Computed values

AlCuNi in I4mm, (110) face, 8.2 Å film; GGA-PBEsol; surface energy 1.64 J/m2